{"compound": "Al2Cu12LiMg", "space_group": "Imm2", "system": "+1.6% isotropic strain within the (010) plane", "method": "GGA-PBEsol", "computed band gap [eV]": 0.00}